compound & symmetry & method & remark & result \\
\hline
Sr2AlNbN4 & P4mm & r2SCAN & - & net moment 0.00 μB/atom \\
Na2LiPO4 & Pna21 & DD-r²SCANH & - & excess of the least direct gap over the band gap by DD-r2SCANH 0.00 eV \\
LiSbS2 & C2/c & HSE06 & - & net moment 0.00 μB/atom \\
CoAuTe4 & P2/m & r2SCAN & the magnetic order is undecided & largest atomic moment 0.19 μB; magnetisation 0.01 T; size of the spin polarisation at Fermi level 43 %; lead of parallel spins over the best other order 1 meV per magnetic atom \\